formula & case & functional & remark & formation energy at the most stable site (charge +2) [eV] & formation energy at the most stable site (charge 0) [eV] \\
\hline
an O vacancy in amorphous InGaZnO4 of low density (4.75 g/cm³) & 168-atom sample no. 6, Fermi level at the conduction band minimum, against ½O2 & DFT (r2SCAN) & a learned potential made the glass; not checked against measurements & 2.57 & 2.61 \\